Simulation summary

Experiment gives FeCo (phase not stated) at ambient pressure a band gap of 0 eV (metallic, no gap). r2SCAN gives CsCl-type FeCo (at p = 7.5 GPa) a calculated electronic band gap of 0.00 eV.